First-principles data

| Crystal | Case | Functional | Remark | Average Bader charge of the cations in cation plane 13 [e] | Average Bader charge of the cations in cation plane 14 [e] | Average Bader charge of the cations in cation plane 15 [e] | Average Bader charge of the cations in cation plane 16 [e] | Average Bader charge of the cations in cation plane 17 [e] |
|---|---|---|---|---|---|---|---|---|
| T-phase (P4mm) BaTiO3 (001) layer between two grounded Pt (001) contacts | 17 cation layers with BaO termination, fcc Pt coherently strained to the film in-plane, ideal abrupt interfaces, single domain, full Sr substitution of the outermost cation plane at the top interface, polarization pointing to the top interface, plane 1 at the bottom interface | r2SCAN+rVV10 | not checked against measurements | 1.56 | 2.29 | 1.56 | 2.26 | 1.58 |